Simulation summary

According to SCAN+rVV10, neutral N_i in CaB2N4H16 (C2/m) (69-atom cell) has a calculated largest E_g near the Fermi energy of 3.936 eV and a calculated energy gap between occupied and unoccupied states of 1.447 eV.

At the HSE06 level, neutral Se_Hf (next to 2 S and 4 Se) in a sheet of HfSSe (36-atom cell) shows a calculated largest E_g near the Fermi energy of 1.818 eV and a calculated energy gap between occupied and unoccupied states of 1.818 eV.

According to HSE06, As_Te (site 1 of 2) in Ag2Ga2STe3 (C2) (1 in 12) has a calculated largest E_g near the Fermi energy of 0.707 eV, a calculated energy gap between occupied and unoccupied states of 0.491 eV, a total spin magnetic moment of the cell of 1 μ_B and a maximum atom-resolved spin moment of 0.304 μ_B.

At the HSE06 level, lithium niobite (LiNbO2) shows a calculated largest E_g near the Fermi energy of 2.603 eV and a calculated energy gap between occupied and unoccupied states of 2.425 eV.

According to HSEsol, Si_N in Cu3N (Pm-3m) (11.1% Si) has a calculated largest E_g near the Fermi energy of 0.343 eV, a calculated energy gap between occupied and unoccupied states of 0.223 eV, a total spin magnetic moment of the cell of 1 μ_B and a maximum atom-resolved spin moment of 0.156 μ_B. Measurements on undoped Cu3N (anti-ReO3, Pm-3m) find an optical gap of 1.92 eV (UV-vis absorption).

According to HSE06, Cd5Zn2Se7 (R3m) has a calculated largest E_g near the Fermi energy of 1.540 eV and a calculated energy gap between occupied and unoccupied states of 1.540 eV.

According to HSE06, InAlB4N6 (P3m1) has a calculated largest E_g near the Fermi energy of 1.146 eV and a calculated energy gap between occupied and unoccupied states of 1.146 eV.

At the r2SCANh level, vanadium replacing Fe (site 2 of 2) in FeSi2 (Cmce) (1 in 16) shows a calculated largest E_g near the Fermi energy of 0.607 eV, a calculated energy gap between occupied and unoccupied states of 0.515 eV, a total spin magnetic moment of the cell of 1 μ_B and a maximum atom-resolved spin moment of 0.474 μ_B. Experiment gives undoped FeSi2 (β, Cmce) a band gap of 0.85 eV (direct).